| formula | case | method | remark | Cu–In distance (4th to 6th nearest In atoms) [angstrom] | radial spring constant between copper and the 4th to 6th closest indium atoms [eV/Å²] |
|---|---|---|---|---|---|
| ZB InP | Cu interstitial (Cuᵢ), charge state +1 | HSE06 | rough, as it relaxed to another structure than r2SCAN's; that move may be an artifact of one k-point | 3.04 | 0.9 |